Calculated properties

We ran hybrid DFT (HSE06) on interstitial H near the SiO2/4H-SiC interfaces on both polar faces (model 3) (2.4 Å into the amorphous SiO2 from interface 2, the C face, (000-1), of 4H-SiC against SiO2, bonded to 1 O at charge +1, bonded to 1 O at charge -1) (remark: one site in one model; its rebonding leaves an atom further out short of a bond; involves a charge that breaks a bond of the interface's own; the H stays a proton, with its electrons on the stack's own atoms) and found that its net spin magnetic moment in charge state -1 is 0.00 μ_B, its shortest bond length of the H atom, to O, charge state -1 is 0.960 Å and its net atomic charge on the H atom from IAO population analysis, charge state -1 is 0.39 e.

When an O interstitial defect near the Al2SiO5–GaN(0001) interface (0.0 Å into the amorphous Al2SiO5 from interface 2, the N face, (000-1), of GaN against Al2SiO5, bonded to 1 Al + 3 Ga at charge +2, bonded to 1 Ga + 2 Si at charge -2) is calculated with hybrid DFT (HSE06) (remark: one site in one model), the net spin magnetic moment in charge state -1 is 1 μ_B, the shortest bond length of the O atom, to Si, charge state -1 is 1.587 Å, the net atomic charge on the O atom from IAO population analysis, charge state -1 is -0.84 e and the maximum on-site spin moment from Hirshfeld partitioning, on N, charge state -1 is 0.64 μ_B.